Simulation summary

Compound & Symmetry & System & Theory & Remark & Result \\
\hline
monoclinic hafnium dioxide & - & Ca_Hf–Ti_Hf center, in the q = -2 charge state & r²SCAN & such values missed their lab check & initial-state O 1s binding-energy shift from the perfect crystal (one atom 3.1 Å from the defect's centre) -0.85 eV; initial-state O 1s binding-energy shift from the perfect crystal (one atom 3.2 Å from the defect's centre, the lower in value of 2 sorts there) -0.86 eV; initial-state O 1s binding-energy shift from the perfect crystal (one atom 3.2 Å from the defect's centre, the higher in value of 2 sorts there) -0.36 eV; initial-state O 1s binding-energy shift from the perfect crystal (one atom 3.6 Å from the defect's centre) -0.33 eV; initial-state O 1s binding-energy shift from the perfect crystal (one atom 3.9 Å from the defect's centre) -0.77 eV; initial-state O 1s binding-energy shift from the perfect crystal (one atom 4.1 Å from the defect's centre) -0.42 eV \\
zircon-type hafnium(IV) silicate & - & N_O–Si_Hf center, in the q = +1 charge state & r²SCAN & such values missed their lab check & initial-state O 1s binding-energy shift from the perfect crystal (one atom 2.0 Å from the defect's centre) 2.36 eV; initial-state O 1s binding-energy shift from the perfect crystal (one atom 2.1 Å from the defect's centre) 0.99 eV; initial-state O 1s binding-energy shift from the perfect crystal (one atom 2.3 Å from the defect's centre, the lower in value of 2 sorts there) 0.46 eV; initial-state O 1s binding-energy shift from the perfect crystal (one atom 2.3 Å from the defect's centre, the higher in value of 2 sorts there) 0.54 eV; initial-state O 1s binding-energy shift from the perfect crystal (one atom 2.8 Å from the defect's centre, the lower in value of 2 sorts there) -0.70 eV; initial-state O 1s binding-energy shift from the perfect crystal (one atom 2.8 Å from the defect's centre, the higher in value of 2 sorts there) 0.77 eV \\
magnesium monoxide & Fm-3m & Cd_Mg defect, in the q = 0 charge state & r²SCAN & such values missed their lab check & initial-state O 1s binding-energy shift from the perfect crystal (mean over 6 atoms 2.2 Å from the defect's centre) 0.12 eV \\
zircon (ZrSiO4) & - & La_Zr defect, in the q = -1 charge state & r²SCAN & such values missed their lab check & initial-state O 1s binding-energy shift from the perfect crystal (mean over 4 atoms 2.3 Å from the defect's centre) -0.74 eV; initial-state O 1s binding-energy shift from the perfect crystal (mean over 4 atoms 2.5 Å from the defect's centre) -0.60 eV \\
c-indium sesquioxide & - & Mo_In–V_In center, q = 0, In sites with In–O = 2.18 Å (×6) and In–O = 2.13–2.23 Å (×6), respectively & r²SCAN & such values missed their lab check & initial-state O 1s binding-energy shift from the perfect crystal (one atom 3.0 Å from the defect's centre, the higher in value of 2 sorts there) 0.71 eV; initial-state O 1s binding-energy shift from the perfect crystal (one atom 3.5 Å from the defect's centre) 0.73 eV; initial-state O 1s binding-energy shift from the perfect crystal (mean over 2 atoms 3.9 Å from the defect's centre) -1.12 eV \\
ordered Hf0.5Zr0.5O2 & Pc & Si_Hf–Ta_Hf center, ferroelectric orthorhombic phase with alternating (001) planes of Hf and Zr, q = -1 & r²SCAN & such values missed their lab check & initial-state O 1s binding-energy shift from the perfect crystal (one atom 1.4 Å from the defect's centre) -0.11 eV; initial-state O 1s binding-energy shift from the perfect crystal (one atom 1.6 Å from the defect's centre) -0.40 eV; initial-state O 1s binding-energy shift from the perfect crystal (one atom 2.1 Å from the defect's centre) 0.27 eV; initial-state O 1s binding-energy shift from the perfect crystal (one atom 2.6 Å from the defect's centre) -0.09 eV; initial-state O 1s binding-energy shift from the perfect crystal (one atom 2.7 Å from the defect's centre) 0.19 eV; initial-state O 1s binding-energy shift from the perfect crystal (one atom 2.8 Å from the defect's centre) 0.08 eV \\
monoclinic zirconium oxide & P21/c & Ga_Zr–Ga_Zr center, in the q = 0 charge state & r²SCAN & such values missed their lab check & initial-state O 1s binding-energy shift from the perfect crystal (one atom 0.7 Å from the defect's centre) 2.21 eV; initial-state O 1s binding-energy shift from the perfect crystal (one atom 1.2 Å from the defect's centre) 2.29 eV; initial-state O 1s binding-energy shift from the perfect crystal (one atom 2.4 Å from the defect's centre) 0.06 eV; initial-state O 1s binding-energy shift from the perfect crystal (one atom 2.5 Å from the defect's centre) 0.04 eV; initial-state O 1s binding-energy shift from the perfect crystal (one atom 3.0 Å from the defect's centre, the lower in value of 2 sorts there) 0.00 eV; initial-state O 1s binding-energy shift from the perfect crystal (one atom 3.0 Å from the defect's centre, the higher in value of 2 sorts there) 0.34 eV \\
cubic yttrium(III) oxide & - & Ca_Y–Si_Y center, 0 charge state, on the yttrium site with 6 oxygen neighbors between 2.25 and 2.33 Å & r²SCAN & such values missed their lab check & initial-state O 1s binding-energy shift from the perfect crystal (one atom 3.6 Å from the defect's centre) 0.66 eV; initial-state O 1s binding-energy shift from the perfect crystal (one atom 3.8 Å from the defect's centre) -0.53 eV; initial-state O 1s binding-energy shift from the perfect crystal (one atom 4.0 Å from the defect's centre) -0.33 eV; initial-state O 1s binding-energy shift from the perfect crystal (one atom 4.2 Å from the defect's centre) -0.24 eV \\
hexagonal lanthanum(III) oxide & - & Al_La–Zr_La center, in the q = -1 charge state & r²SCAN & such values missed their lab check & initial-state O 1s binding-energy shift from the perfect crystal (one atom 1.3 Å from the defect's centre) 0.21 eV; initial-state O 1s binding-energy shift from the perfect crystal (one atom 1.4 Å from the defect's centre) 0.17 eV; initial-state O 1s binding-energy shift from the perfect crystal (mean over 2 atoms 2.7 Å from the defect's centre) 0.22 eV; initial-state O 1s binding-energy shift from the perfect crystal (mean over 2 atoms 2.9 Å from the defect's centre) 0.07 eV; initial-state O 1s binding-energy shift from the perfect crystal (mean over 2 atoms 3.7 Å from the defect's centre, the lower in value of 2 sorts there) -0.28 eV; initial-state O 1s binding-energy shift from the perfect crystal (one atom 3.7 Å from the defect's centre, the higher in value of 2 sorts there) 0.44 eV \\
C-type scandium(III) oxide & - & F_O–Zr_Sc center, 0 charge state, on the scandium site with 6 oxygen neighbors between 2.08 and 2.16 Å & r²SCAN & such values missed their lab check & initial-state O 1s binding-energy shift from the perfect crystal (one atom 2.1 Å from the defect's centre) 0.37 eV; initial-state O 1s binding-energy shift from the perfect crystal (one atom 2.2 Å from the defect's centre) 0.23 eV; initial-state O 1s binding-energy shift from the perfect crystal (one atom 2.3 Å from the defect's centre) 0.25 eV; initial-state O 1s binding-energy shift from the perfect crystal (one atom 2.6 Å from the defect's centre) 0.30 eV; initial-state O 1s binding-energy shift from the perfect crystal (mean over 2 atoms 3.1 Å from the defect's centre) 0.18 eV; initial-state O 1s binding-energy shift from the perfect crystal (one atom 3.3 Å from the defect's centre) 0.12 eV \\
monoclinic gallia & - & Li_Ga–Sn_Ga center, -1 charge state, on the gallium site with 6 oxygen neighbors between 1.94 and 2.07 Å & r²SCAN & such values missed their lab check & initial-state O 1s binding-energy shift from the perfect crystal (one atom 1.3 Å from the defect's centre) -0.78 eV; initial-state O 1s binding-energy shift from the perfect crystal (one atom 1.6 Å from the defect's centre) -0.62 eV; initial-state O 1s binding-energy shift from the perfect crystal (one atom 2.4 Å from the defect's centre) -1.27 eV; initial-state O 1s binding-energy shift from the perfect crystal (one atom 2.6 Å from the defect's centre, the lower in value of 2 sorts there) -1.10 eV; initial-state O 1s binding-energy shift from the perfect crystal (one atom 2.6 Å from the defect's centre, the higher in value of 2 sorts there) 0.07 eV; initial-state O 1s binding-energy shift from the perfect crystal (one atom 2.7 Å from the defect's centre) -0.11 eV \\